Simulation summary

We ran LAK on r2SCAN geometries on a Zn atom (bonded to 4 O at 1.92 to 2.46 Å) in amorphous In-Ga-Zn-O (In:Ga:Zn = 1:4:1) (defect-free, quenched sample 1) (remark: such values missed their lab check; a learned potential made the glass; the sign means little, as η is near 1) and found that its ⁶⁷Zn quadrupolar coupling constant C_Q is 35.5 MHz.
We ran DD-RSH-CAM on Cd replacing Ge in α-GeTe and found that its nearest-neighbor Cd-Te distance (charge state 0) is 2.91 Å and its Cd displacement from the ideal lattice site, charge state 0 is 0.05 Å.
When the gas-phase dissociation AsFCl2⁺ → AsFCl⁺ + Cl is calculated with ωB97M-V//ωB97X-D3(BJ) (remark: not checked against measurements), the dissociation energy (T = 0 K) is 1.25 eV.
When CH3OH* → CH3O* + H* on Ru/Si-terminated RuSi(110) with the CsCl structure is calculated with rev-vdW-DF2 (remark: not checked against measurements), the reaction energy for separately adsorbed reactants and products is -0.18 eV.
When an O atom (bonded to 3 In and 1 Ga; 3.46 Å from the defect) at an O vacancy holding two H (charge +2; as one H on metal and a hydroxyl; the missing O was bonded to 3 In; nearest metals In at 1.8 Å, In at 2.5 Å, In at 2.7 Å, Zn at 3.3 Å and In at 3.5 Å) in amorphous In-Ga-Zn-O (In:Ga:Zn = 3:1:1) is calculated with DFT (r2SCAN) (remark: not checked against measurements; a learned potential made the glass; without the cell's charged background, about 0.2 eV higher per unit of positive charge; with the core hole its sign may differ), the initial-state O 1s core-level shift (CLS) from the mean O binding energy in the defect-free film is -0.08 eV and the initial-state O 1s core-level binding energy shift relative to the same atom in the defect-free structure is 0.04 eV.
When the gas-phase reaction RuCp2 + NH3 → RuCp(NH2) + CpH is calculated with ωB97M-V//PBE0-D3(BJ) (remark: not checked against measurements), the reaction enthalpy at 298 K is 300.1 kJ/mol, the ΔG (298 K, 1 bar) is 280 kJ/mol, the ΔG (500 K, 1 bar) is 266 kJ/mol and the ΔG (700 K, 1 bar) is 253 kJ/mol.
We ran r2SCAN+rVV10 on vacancy–substitutional complex V_S–Y_Mo in a freestanding 2H-MoS2 sheet (remark: such values missed their lab check) and found that its (2-/-) level relative to the valence band maximum is 1.85 eV, its (2-/-) level's depth below the conduction band minimum is -0.08 eV and its vacuum-aligned ε(-1/-2) is -4.31 eV.
We ran scalar-relativistic MP2 on an isolated pair of neutral B and Ca atoms (lowest electronic state found, relative to the separate atoms) (remark: not checked against measurements) and found that its interaction energy at a separation of 0.35 Å is 704.5 eV, its interaction energy at a separation of 0.4 Å is 507.0 eV, its interaction energy at a separation of 0.45 Å is 378.3 eV, its interaction energy at a separation of 0.5 Å is 291.4 eV, its interaction energy at a separation of 0.6 Å is 182.3 eV and its interaction energy at a separation of 0.7 Å is 113.6 eV.
We ran HSE06+rVV10 on r2SCAN+rVV10 geometries on one Zn atom on free-standing pristine monolayer 1T-HfS2 (remark: not checked against measurements; may not be converged) and found that its penetration barrier through the sheet from the landing site is 3.70 eV.
We ran RPBE//rev-vdW-DF2 on the surface reaction Ir(CH2CHCH2)(CO)3_ads → Ir(CH2CCH2)(CO)3_ads + H_ads on single-crystal Ir(211) (remark: it probably has a faster way to split) and found that its transition-state energy relative to the adsorbed reactant is 0.05 eV and its TS energy vs. gas-phase reactant is -1.67 eV.
When adsorbed C2H4 on ε-TaN(10-11) (N termination) is calculated with RPBE//rev-vdW-DF2 (remark: the same calculation in rev-vdW-DF2 missed its lab check), the energy of adsorption (negative = exothermic) is -1.30 eV and the ΔE_form (ref. CH4(g) and H2(g)) is 1.13 eV.
We ran LAK on r2SCAN geometries on an In atom (bonded to 6 O; 2.77 Å from the defect) at interstitial H (charge -1; as a hydroxyl; nearest metals Ga at 2.3 Å, Ga at 2.4 Å, Ga at 2.5 Å, In at 2.5 Å and In at 2.8 Å) in amorphous In-Ga-Zn-O (In:Ga:Zn = 2:3:1) (remark: such values missed their lab check, which had only other elements; a learned potential made the glass; it may ionize in a larger cell; metals trap two of the electrons, and in HSE06 such forms are almost never as stable as charge +1) and found that its quadrupole coupling constant C_Q of ¹¹⁵In is -93 MHz.
When interstitial Mo in diamond cubic Si (Fd-3m) (in its lowest form at each charge) is calculated with DD-r2SCAN, the one third of the trace of the isotropic elastic dipole tensor, Tr(P)/3, in the +1 charge state with the Fermi energy at the valence-band edge (positive if the defect expands the lattice) is 3.2 eV.
When an O atom (bonded to 1 Ga and 3 Zn; 3.14 Å from the defect) at an O vacancy holding one H (charge -1; as H on metal; the missing O was bonded to 1 Ga and 3 Zn; nearest metals Zn at 2.0 Å, Ga at 2.2 Å, Zn at 2.5 Å, Zn at 2.5 Å and Zn at 2.7 Å) in amorphous InGaZnO4 of low density (5.53 g/cm³) is calculated with LAK on r2SCAN geometries (remark: such values missed their lab check; a learned potential made the glass; it may ionize in a larger cell; metals trap two of the electrons, and in HSE06 such forms are almost never as stable as charge +1), the nuclear quadrupole coupling constant C_Q of ¹⁷O is 2.71 MHz.
When the rupture of the Si–O bond in the SiF2-O moiety of the SiF2O(SiH2O)2 ring (a cluster mimicking strained SiO2) by HF in aqueous medium (3 further explicit waters, etchant at 1 mol/L, associative path) is calculated with LC-ωPBE-D3(BJ)/SMD//B3LYP-D4 (remark: this method missed its lab check), the ΔGRC relative to isolated reactants (T = 25 °C) is 22.5 kJ/mol, the Gibbs activation energy ΔG‡ of TS1 measured from the separate reactants (2 H transfers with formation of the Si-F bond, 25 °C) is 42.8 kJ/mol, the relative Gibbs energy of the intermediate adduct (25 °C, separated reactants taken as zero) is 24.9 kJ/mol, the Gibbs free energy of TS2 (Si–O bond cleavage with H transfer) relative to the separated reactants at 25 °C is 39.4 kJ/mol and the G(product complex) − G(separated reactants) at 25 °C is 11.6 kJ/mol.
When the reaction Al(PMe3)* + 3 F* → Al vacancy + AlF3(PMe3)(g) at a top Al atom (originally bonded to 4 F and 2 O) on amorphous AlOF (in a rebuilt form of the surface, 1.39 nm² cell) is calculated with ωB97M-V//r2SCAN+rVV10 (remark: not checked against measurements; a state may be metastable; one site of one small amorphous model), the desorption energy (E_des) of the etch product is 4.80 eV.
We ran HSE06 on r2SCAN geometries on an O vacancy (charge +1; the missing O was bonded to 2 In and 1 Zn; nearest metals In at 2.1 Å, In at 2.3 Å, Zn at 2.3 Å, In at 3.0 Å and In at 3.2 Å) in amorphous In-Ga-Zn-O (In:Ga:Zn = 2:1:3) (remark: not checked against measurements; a learned potential made the glass; this form is never the stable one in HSE06) and found that its second-moment width √M2 of the full In, Ga and H ESR hyperfine envelope is 364.1 mT, its standard deviation σ of the entire In, Ga and H hyperfine pattern in ESR after removing the nucleus with the largest contribution is 19.9 mT and its spin participation ratio (as a fraction of a cell of about 160 atoms) is 0.039.
We ran r2SCAN+rVV10 on the reaction O-H* + Hf(MeCp)2Me2 → O-Hf(MeCp)2Me* + CH4 (Hf(MeCp)2Me2 = dimethylbis(methylcyclopentadienyl)hafnium) on β-Si3N4(0001) with 6.0 OH and 6.0 NH per nm² (1.50 nm² cell) (remark: this method missed its lab check on barriers; the slab has a lower form) and found that its energy barrier with respect to the adsorbed state is 0.53 eV and its transition-state energy relative to the separated reactants is -0.27 eV.
We ran rev-vdW-DF2 on an ordered monolayer of the thiol C12H26S (R-SH → RS* + ½ H2, R = dodecyl) on bare Mo(110) (3.58 molecules per nm², 1 per cell) (remark: this kind of calculation missed its lab check) and found that its film thickness from the topmost atom of the uncoated substrate to the topmost atom of the monolayer, ignoring hydrogen is 12.2 Å.
We ran transition-state theory on r2SCAN+rVV10 on the reaction O-H* + Hf(NMe2)4 → O-Hf(NMe2)3* + HNMe2 (Hf(NMe2)4 = tetrakis(dimethylamido)hafnium) at a full inhibitor layer of bis(dimethylamino)dimethylsilane (bound by SiMe2(NMe2)2 + H* → SiC4H12N* + C2H7N; 1.4 per nm²), less one molecule per cell, on Cu2O(100) with 5.6 bridging OH/nm² (model of native copper oxide) (1.43 nm² cell, gas at 10 Pa) (remark: not checked against measurements; an unconfirmed saddle; with estimated vibrations) and found that its Arrhenius parameter Ea for the rate constant from the adsorbed state at 250 °C is 0.09 eV, its log10 of the prefactor of the reaction from the adsorbed state in s⁻¹ at 250 °C is 13.1, its base-10 logarithm of the unimolecular rate constant from the adsorbed state in s⁻¹ at 250 °C is 12.2, its log10(k_−1/s⁻¹) for the reverse step at 250 °C is 3.6 and its log10 of the reactive uptake coefficient at 250 °C is 0.0.
When N replacing O next to C replacing O in monoclinic HfO2 (charge +1, on the O site with 3 Hf at 2.04 to 2.14 Å, atom: Hf with 5 O at 2.10 to 2.16 Å, 1 N at 2.12 Å and 1 C at 2.31 Å, 2.1 Å from the defect) is calculated with DFT (r2SCAN), the net Bader charge on Hf in the ground state is 2.47 e and the Bader charge difference Δq of Hf (defective minus pristine crystal) is -0.18 e.
When the in-layer C interstitial defect in free-standing ML 1T-HfS2 is calculated with hybrid DFT (HSE06) (remark: the same atoms are lower as another defect; such sites, shapes and spins missed their lab check), the total magnetic moment (spin only) in charge state +2 is 0.0 μB, the C–S bond length to the nearest neighbor (q = +2) is 1.81 Å, the atomic charge of C by Bader partitioning, total charge +2 is -0.56 e, the total magnetic moment (spin only) in charge state +1 is 1 μB, the C–S bond length to the nearest neighbor (q = +1) is 1.71 Å and the atomic charge of C by Bader partitioning, total charge +1 is -0.92 e.
When the gas-phase reaction Al(MeCp)I2 → AlHI2 + cyclo[C(CH2)CHCHCHCH] is calculated with rev-vdW-DF2//PBE0-D3(BJ) (remark: the same calculation in ωB97M-V missed its lab check on main-group barriers; the saddle lies below the separated products; a bond opens before this saddle, over an unknown barrier), the enthalpy of activation at 298 K for a single step is 169.6 kJ/mol.
We ran r2SCAN-D4//ωB97X-D3(BJ) on the gas-phase dissociation (COF)2 → OCFCO + F (parent molecule: oxalyl fluoride) (remark: not checked against measurements) and found that its 0 K bond dissociation energy is 4.85 eV.
We ran LC-ωPBE-D3(BJ)/SMD//B3LYP-D4 on aqueous Ga-As scission with H3PO4 as the etching species (Ga(OH)2(H2O)-AsH2 cluster for GaAs) (6 further explicit waters, etchant at 1 mol/L, a path on which the metal first binds the new group) (remark: this method missed its lab check; a structure keeps a stray imaginary mode; includes the metal's uptake of water; the metal may hold too few waters) and found that its G(product complex) − G(separated reactants) at 25 °C is -35.4 kJ/mol.
When the ligand transfer F* + TiCl4 → Cl* + TiFCl3, which hands Cl to a top Zr atom (originally bonded to 5 F and 3 O) on surface-fluorinated monoclinic ZrO2(-111) (F coverage: 18.0 atoms/nm²) (1.33 nm² cell) is calculated with HSE06-D3(BJ)//r2SCAN+rVV10 (remark: r2SCAN+rVV10 missed its lab check on barriers; a higher saddle may lie on the way; a lower path may exist; other bonds change too; the product has a lower form; the starting site has a lower form; the surface is metastable, as it has a lower form), the highest overall barrier between any state and a later state, with the desorption step counted is 2.02 eV.
When gaseous Rh(NH2)(OAc)2 (name: bis(acetato)(amido)rhodium) is calculated with r2SCAN-D4//ωB97X-D3(BJ), the Eel(S = 1) − Eel(S = 0) is 0.29 eV.
When the reaction in water from reactants H3PO4 and Si(OH)(OSiH3)2(NHSiH3) to products SiH3(NH2) and Si(OH)(OSiH3)2(OP(O)(OH)2) (undissociated molecules at 1 mol/L in pure water, no explicit solvent) is calculated with PBE0-D3(BJ)/SMD//B3LYP-D4 (remark: checked against only a few measurements), the G(products) − G(reactants) at 25 °C is -29.2 kJ/mol.
We ran rev-vdW-DF2 on Rh(CH3C(CH2)CH3)F5 adsorbed on Al/Rh-terminated RhAl(110) (remark: some starts fell apart, so it may be short-lived) and found that its Bader net charge Q_ads is -1.88 e, its work function change upon adsorption at one adsorbate per 1.77 nm² is -0.09 eV and its harmonic ν_max of the adsorbate is 3110 cm^-1.
We ran r2SCAN+rVV10 on trimethylamine adsorbed on clean W(110) surface (1.13 nm² cell) and found that its energy change on adsorption of the intact molecule (negative if bound) is -1.43 eV.
We ran scalar-relativistic PBE0 on the B + Se system (two neutral atoms in free space) (lowest electronic state found, relative to the separate atoms) (remark: not checked against measurements) and found that its interaction energy at a separation of 1.4 Å is -1.574 eV and its interaction energy at a separation of 1.5 Å is -3.630 eV.
We ran PBE0-D3(BJ) on gaseous V(iBu)4 and found that its molecular dipole moment is 0.18 D, its HOMO level is -6.08 eV, its calculated ΔE_HOMO-LUMO is 4.28 eV, its vibrational zero-point energy is 1260.4 kJ/mol, its standard entropy S° at 298 K is 722 J/(mol K) and its harmonic IR peak position of the most intense band is 3112 cm^-1.